HSE06 hybrid DFT predicts that ordered MgSe₀.₅Te₀.₅ (space group P3m1) has a V/N of 29.8 Å^3/atom.
CAM-B3LYP predicts that tetragonal HfO₂ has a calculated largest eigenvalue gap in the neighborhood of the Fermi level of 9.576 eV and a calculated E_LUMO − E_HOMO of 9.576 eV. As measured, HfO2 (monoclinic, P21/c) has a band gap of 5.8 eV.